{"compound": "ScSbS3", "space_group": "#11", "method": "EV93", "electron effective mass m* [m_e]": 0.85}
{"compound": "Mg2Cd2Te3S", "space_group": "Cm", "method": "DFT (PBEsol)", "electron effective mass m* [m_e]": 0.14}
{"compound": "Ba2NiPtO6", "space_group": "#156", "method": "optB88-vdW", "electron effective mass m* [m_e]": 1.86}
{"compound": "ZnCdO4", "space_group": "#14", "method": "r2SCAN meta-GGA", "remark": "doubtful", "electron effective mass m* [m_e]": 1.33}